Simulation summary

F-43m CuBr(110) on P-4m2 Ga2AsP(112) [zincblende (110)], fit 2 was studied in r2SCAN+rVV10, where its interfacial separation energy per unit area equals 1.02 J/m², its minimum distance across the interface equals 2.17 Å and its dipole-induced energy shift at the interface equals 0.03 eV. the CuAu (101)–C (0001) (graphite structure) interface was studied in r2SCAN+rVV10 (remark: this method failed its lab check), where its interfacial cleavage energy equals 0.48 J/m², its work of adhesion Wad (at most 2γ_metal) equals 0.48 J/m² and its contact angle θ equals 131 deg. the CdO (100)/RbSmO2 (10-14) interface was studied in r2SCAN+rVV10, where its work of separation (WoS) equals 0.81 J/m², its minimum interfacial distance equals 2.32 Å and its dipole-induced potential shift at the interface equals 1.40 eV. Pm-3m TbHg(110) on Pm-3m FeRh(110) was studied in r2SCAN+rVV10, where its work of separation (WoS) equals 3.15 J/m², its minimum interfacial distance equals 2.57 Å and its work function difference (TbHg minus FeRh) equals -1.14 eV.